Calculated properties

compound & system & functional & remark & segregation energy from its most stable site in bulk Mo (negative if bound) [eV] \\
\hline
interstitial O at the asymmetric 48.9° grain boundary (1 -4 0)/(-10 -2 7) (Σ51) in bcc Mo & site ranked 102 of 121 from the most stable by a learned potential, 0.81 solute atoms per nm² & r²SCAN & not checked against measurements & -0.55 \\